Calculations on CaMn2O4 [No. 70] with r2SCAN meta-GGA yield a site magnetic moment (max.) of 3.18 μB, a volume magnetization μ0M of 0.00 T and a magnetic energy difference ΔE = E_other − EFM (lowest-energy other order) of -83 meV per magnetic atom. Experimentally, CaMn2O4 (orthorhombic, Pbcm) has an ordered moment of 3.6 μB (for Mn, 4.2 K). Calculations on RbTiMo2O8 [No. 164] with r2SCAN meta-GGA (remark: the magnetic order is undecided) yield a site magnetic moment (max.) of 0.43 μB, a volume magnetization μ0M of 0.06 T and a magnetic energy difference ΔE = E_other − EFM (lowest-energy other order) of 0.0 meV per magnetic atom. With r2SCAN+U, we obtain for Rb2Co2O5 [No. 166] a site magnetic moment (max.) of 2.75 μB, a volume magnetization μ0M of 0.00 T and a magnetic energy difference ΔE = E_other − EFM (lowest-energy other order) of -464 meV per magnetic atom. Calculations on MnCo7 [No. 166] with r2SCAN meta-GGA yield a site magnetic moment (max.) of 3.32 μB, a volume magnetization μ0M of 2.09 T, an absolute spin polarisation at the Fermi level of 68 % and a magnetic energy difference ΔE = E_other − EFM (lowest-energy other order) of 51 meV per magnetic atom.